Within r²SCAN, a Re substitutional on Al in luzonite-type Ga₀.₇₅Al₀.₂₅As (alloy with ordered site occupancies) is found to have a closest rhenium–arsenic distance, charge state -1 of 2.40 Å and a Re off-site displacement, q = -1 of 0.11 Å.